formula  space group  functional  ω_p [eV]  RMS Fermi velocity [×10⁵ m/s]  product of resistivity and mean free path [×10⁻¹⁶ Ω m²]  lowest plasma frequency ω_p [eV]  largest principal plasma frequency [eV]  ρ_0λ along the best axis [×10⁻¹⁶ Ω m²]
HoAu4  I4/m  r²SCAN  4.92  7.63  17.3  4.89  4.94  16.4